compound	case	theory	remark	bond-averaged H-N ICOHP for added H atoms with N coordination number 1 [eV]	mean hydrogen–nitrogen bond order (ICOBI) for added hydrogen bound to 1 N
β-phase Si3N4(10-10) with 4.5 NH2 and 4.5 NH per nm² and 1.5 HF per nm² adsorbed on it	1.32 nm² supercell	r2SCAN+rVV10	from a provisional projection	-9.07	0.87